Crystal; Space group; System; Functional; Calculated direct band gap [eV]
Al2GaInN4; P3m1, #156; +2% uniaxial strain parallel to [0001]; DFT (PBE); 0.974